Calculated properties

SrCu2S2 in I41/amd
functional: r2SCAN meta-GGA
strain at the best match to Si(001) that keeps its symmetry: 10.4 %
smallest cell that fits Si(001) within 2%: 74 Å²
strain at the best simple match to Si(001) that keeps its symmetry: 10.4 %
strain at the best simple match to Si(001): 10.4 %